First-principles data

1. Sr(PF6)Cl [P4/nmm, #129], gap: G0W0, wavelength: 157, thickness: 500: r2SCAN with independent particles and G0W0's gap, at 157 nm real part of the refractive index at 157 nm (provided the direct gap exceeds the photon energy) 1.55, refractive-index anisotropy Δn at 157 nm (when below the direct energy gap) 0.031